Computed values

Formula; Symmetry; Functional; G-modulus [GPa]; Young's modulus (Y) [GPa]
NaSr6Ni8Ir2Zn3Si2; P-3m1; r²SCAN+rVV10; 20; 51
MnFe6Ge6; P6/mmm, No. 191; r2SCAN; 73; 182
Na3LiDy4Cu24O32; Im-3, No. 204; r²SCAN+U; 50; 137
NaMnAlO4; Pmmn, No. 59; r2SCAN; 55; 139
CsTa2WTeSe3S2; Cm, No. 8; r2SCAN; 20; 50
PF5; P6_3/mmc, No. 194; r²SCAN+rVV10; 8; 19
PbP3; R-3m, No. 166; r²SCAN+rVV10; 19; 50
BiAlGeO6; P312, No. 149; r²SCAN+rVV10; 125; 311
ordered Ga0.5Al0.5N; F-43m, No. 216; r2SCAN; 121; 303
Rh2Pd6ZnIn7; P4/mmm, No. 123; r²SCAN+rVV10; 39; 107
AgAsS2; R-3; r2SCAN; 14; 36
Zr3AlN; Cmcm, No. 63; r2SCAN; 98; 240
Sc6Sn2O; P-3m1, No. 164; r2SCAN; 49; 124
Nb8N9; I-4m2, No. 119; r2SCAN; 209; 517
TlGa3F12; R-3m, No. 166; r2SCAN; 31; 79
tetragonal Nb5Ge3; -; PBEsol; 105; 268